With RPBE, we obtain for beta-trilithium nitride (compare: structure) an Eg (RPBE) of 1.31 eV. In the lab, Li3N (P6/mmm) shows a band gap of 2.2 eV (300 K).